compound & theory & crystal density [g/cm^3] & energy above the convex hull of competing phases [meV/atom] & cohesive energy (E$_{coh}$) [eV atom⁻¹] & lab value \\
\hline
spinel magnesium orthogermanate & r2SCAN & 4.39 & -18 & 5.23 & density = 4.389 g/cm³ (spinel, single crystal, 298 K) \\